Calculated properties

formula & space group & case & theory & result \\
\hline
manganese molybdenum nitride (Mn2MoN3) & P63/mmc & - & r2SCAN & magnetization M 0.00 μB/atom \\
cesium copper hafnium telluride (CsCuHfTe3) & Cmcm & (011) surface & r2SCAN+rVV10 & vacuum work function 4.23 eV \\
PbS & P21/c & - & r2SCAN+rVV10 & average surface energy of the equilibrium crystal shape 0.33 J m-2; percentage of total facet area from the dominant form in the equilibrium morphology 46 %; flatness of the Wulff polyhedron 1.87; elongation of the equilibrium morphology 1; sphericity of the equilibrium crystal shape 0.85; formation energy ΔEf for a 5 nm crystallite -0.556 eV/atom \\
rhenium cobalt phosphide (ReCoP) & Pnma & (112) surface & r2SCAN & vacuum work function 4.70 eV \\